Computed values

Q: What does PBE0 give for a complex of substitutional Mg on the Hf site and substitutional Zr on the Hf site in monoclinic hafnium dioxide?
A: The binding energy (positive if they attract) (Mg_Hf(0) + Zr_Hf(0) → Mg_Hf–Zr_Hf(0)) is 0.03 eV and the binding energy (positive if they attract) (Mg_Hf(-2) + Zr_Hf(0) → Mg_Hf–Zr_Hf(-2)) is 0.06 eV.